{"formula": "Hf2ON2", "sg": "I4/mmm", "case": "(112) surface, ending in Hf over ON2", "xc": "r2SCAN", "outer atoms move out from slab middle (Hf) [Å]": -0.22}